First-principles data

formula  space group  case  theory  result
Ga4Al5InP4Sb6  Cm  -  r2SCAN meta-GGA  mean atomic volume 26 Å^3/atom
Ga4Al4As7Sb  Cm  neutral gallium monovacancy (VGa) (site 2 of 4), 32-atom simulation cell, with respect to the elemental phases  SevenNet-0 (machine-learned potential)  E_f 2.0 eV